Simulation summary

CoPdNi [Imm2] (under biaxial strain of +1.6% in the (001) plane, other dimensions fixed) was studied in EAM (force field), where its energy relative to the unstrained cell equals 6.922 meV/atom and its mean in-plane stress, positive in tension equals 5.343 GPa. Ca2AsI [P3m1] (+3.38% shear strain between [0001] and [1-100]) was studied in PET-MAD-S 1.6 (machine-learned potential), where its energy relative to the unstrained cell equals -0.586 meV/atom and its shear stress equals -0.115 GPa. orthorhombic beryllium silicon nitride ((001)-plane biaxial strain: +0.75%) was studied in PET-OMAD-S (machine-learned potential), where its energy relative to the unstrained cell equals 1.642 meV/atom and its mean in-plane stress, positive in tension equals 4.168 GPa. Within r²SCAN, Ga4Al3P3Sb4 [R3m] ((0001)-plane biaxial strain: +1.6%) is found to have an energy relative to the unstrained cell of 5.389 meV/atom and a mean in-plane stress, positive in tension of 2.145 GPa. B19 TiPt [Pmma] (+2% biaxial strain in the (100) plane) was studied in MEAM (force field), where its energy relative to the unstrained cell equals 12.64 meV/atom and its mean in-plane stress, positive in tension equals 6.130 GPa. CsRb2ReO4 [I-4] (uniaxial [110] strain of -2.4%) was studied in PET-OMAD-S (machine-learned potential), where its energy relative to the unstrained cell equals 0.986 meV/atom and its uniaxial stress, positive in tension equals -0.705 GPa. HfWMn4 [F-43m] (+1.5% uniaxial strain along [111]) was studied in r²SCAN, where its energy relative to the unstrained cell equals 2.483 meV/atom and its uniaxial stress, positive in tension equals 4.082 GPa. Within r2SCAN+D3(BJ), bismuthyl fluoride (BiOF) [R-3m] (strained +1.5% in shear between [1-100] and [0001]) is found to have an energy relative to the unstrained cell of 0.364 meV/atom and a shear stress of 0.515 GPa. Within PET-OMat-S (machine-learned potential), AgZn5 [Cmmm] ((001)-plane biaxial strain: +1.2%) is found to have an energy relative to the unstrained cell of 0.378 meV/atom and a mean in-plane stress, positive in tension of 0.279 GPa. HgCdSeTe [P3m1] (uniaxial [1-100] strain of +2.4%) was studied in PBEsol, where its energy relative to the unstrained cell equals 1.942 meV/atom and its uniaxial stress, positive in tension equals 0.918 GPa. Within PET-OMAD-S (machine-learned potential), MgAuSb [F-43m] ((001)-plane biaxial strain: -1%) is found to have an energy relative to the unstrained cell of 0.943 meV/atom and a mean in-plane stress, positive in tension of -0.693 GPa. Within PET-OMat-S (machine-learned potential), Li2CdSiTe4 [I-42m] (under uniaxial strain of -2.25% in the [001] direction, other dimensions fixed) is found to have an energy relative to the unstrained cell of 1.905 meV/atom and a uniaxial stress, positive in tension of -0.875 GPa.